Calculated properties

At the r2SCAN with HSE06 band edges level, a pentavanadium trisilicide contact on germanium (110) shows a barrier height Φ$_{Bn}$ of 0.60 eV and a barrier height Φ$_{Bp}$ of 0.05 eV.
At the r2SCAN+rVV10 level, silver aluminum selenide (101) on gallium phosphide (100) shows a W$_{sep}$ of 0.79 J/m^2, a smallest cross-interface atomic separation of 2.32 angstrom and an interface dipole Δ of 0.49 eV.
According to r2SCAN+rVV10, hexagonal carbon (0001) on hafnium silicate (100) has a smallest cross-interface atomic separation of 2.95 angstrom and an interface dipole Δ of -0.20 eV.
At the r2SCAN meta-GGA level, a film of Lu$_3$Sn on a-SiO$_2$ (remark: a learned potential made the glass) shows an effective work function of 3.502 eV and a vacuum work function of the separated metal slab of 3.023 eV.
According to r2SCAN with HSE06 band edges, Sr on InGaAs2(001) (remark: this method failed a lab check: a barrier's change between two contacts on one III–V crystal; this method failed a lab check: a barrier's change between two nitrides or other such compounds on Si or Ge) has a barrier height Φ$_{Bn}$ of -0.67 eV and a barrier height Φ$_{Bp}$ of 1.19 eV.
At the r2SCAN+rVV10 level, zinc telluride (110) on dysprosium oxide (110) shows a W$_{sep}$ of 0.57 J/m^2, a smallest cross-interface atomic separation of 1.95 angstrom and an interface dipole Δ of 1.59 eV.
According to r2SCAN with HSE06 band edges, a TaPt$_3$ contact on gallium nitride (000$\bar{1}$) (remark: this method failed its lab check) has a barrier height Φ$_{Bn}$ of 1.03 eV and a barrier height Φ$_{Bp}$ of 2.12 eV.
According to r2SCAN+rVV10, tetragonal molybdenum dioxide (101) on ferroelectric orthorhombic hafnium oxide (210) has a smallest cross-interface atomic separation of 2.05 angstrom and an interface dipole Δ of -0.39 eV.
According to r2SCAN+rVV10 with HSE06 band edges, a Ni$_3$Ge (100)/Gd$_3$GaO$_6$ (110) Schottky contact (remark: this method failed a lab check: a barrier's change between two metals on one substrate; 4f levels left out) has a barrier height Φ$_{Bn}$ of 2.03 eV and a barrier height Φ$_{Bp}$ of 3.29 eV.
According to r2SCAN+rVV10 with HSE06 band edges, P-3m1 CaI2(0001) on Imma MgB7(001) has a VBO (film relative to the substrate) of -2.07 eV and a CBO (film relative to the substrate) of 0.05 eV.
At the r2SCAN+rVV10 with HSE06 band edges level, indium monoselenide (0001) (P6$_3$/mmc) grown on silicon disulfide (100) shows a VBO (film relative to the substrate) of 1.22 eV and a CBO (film relative to the substrate) of -1.53 eV.
According to r2SCAN+rVV10, tetragonal hafnium oxide (001) on zinc selenide (100) has a W$_{sep}$ of 0.45 J/m^2, a smallest cross-interface atomic separation of 2.04 angstrom and an interface dipole Δ of -0.44 eV.
According to r2SCAN+rVV10 with HSE06 band edges, Pm-3m ScAl3(111) on R-3 ZnGeO3(0001) (remark: this method failed a lab check: a barrier's change between two metals on one substrate) has a barrier height Φ$_{Bn}$ of 0.90 eV and a barrier height Φ$_{Bp}$ of 3.56 eV.
At the r2SCAN+rVV10 level, magnesium fluoride (110) on indium antimonide (110) shows a W$_{sep}$ of 0.56 J/m^2, a smallest cross-interface atomic separation of 2.39 angstrom and an interface dipole Δ of 0.33 eV.
At the HSE06 hybrid DFT level, Ga-for-Si substitution at the graded interface of SiO$_2$ with (110)-oriented Si (1.59×10¹⁴ cm⁻²) (remark: energies inside the insulator are largely the cost of charging the slab; an idealized interface; this method failed its lab check) shows an E(Si site, interior of Si) − E(main interface site) of 0.15 eV and a ΔE (substituting for Si in Si atomic layer 2, relative to the main interface site) of 0.00 eV.
At the r2SCAN+rVV10 level, titanium disilicide (010) (Cmcm) on titanium aluminide (110) shows a W$_{sep}$ of 3.39 J/m^2, a smallest cross-interface atomic separation of 2.50 angstrom and a work function of the film minus that of the substrate of 1.10 eV.